Simulation summary

Q: What does PET-OMAD-S (machine-learned potential) give for monoclinic TaAsP [P2/m, #10] (superlattice with 1/1 periodicity)?
A: The bulk modulus K is 147 GPa.

Q: What does PBE0@PBE give for trigonal Zn2MgCdS4 [P3m1, #156]?
A: The calculated band gap is 3.50 eV.